DFT results

- triclinic C<sub>4</sub>H<sub>5</sub>NO<sub>4</sub>Se in P-1, in the C<sub>4</sub>H<sub>5</sub>NO<sub>4</sub>S lattice: HSE06+D3(BJ) electron effective mass 1.94 m_0
- La4PdO8 in Cmmm: r2SCAN+rVV10 electron effective mass 1.58 m_0